First-principles data

rev-vdW-DF2 gives CH3N(CH3)CH2C(CH3)O at Ni-terminated Ni2Si(100) (δ phase, b < a < c axis convention) precovered by 15.3 Si per nm² (slab cell with a surface area of 1.05 nm²) (remark: the surface itself rearranges) a nearest-neighbour C_ads–Si_surf distance of 1.98 angstrom, a nearest-neighbour O_ads–Si_surf distance of 1.69 angstrom, a nearest-neighbour N_ads–Si_surf distance of 2.14 angstrom, a longest C–C bond in the adsorbed species of 1.55 angstrom, a C–O bond length in the adsorbate of 1.44 angstrom and a maximum C–N bond distance in the adsorbate of 1.51 angstrom.